Simulation summary

PBEsol on r²SCAN geometries run on orthorhombic MoN in #62, Au_{Mo} center, Δμ_i ≤ 0 and vacancy E_f ≥ 0 as the only bounds on the rich limits, no limits from other compounds (remark: not checked against measurements; the perfect host can distort, which makes this less sure) finished: solution energy of Au under Mo-rich conditions, relative to bulk Au = 4.88 eV, solution energy of Au under N-rich conditions, relative to bulk Au = 3.81 eV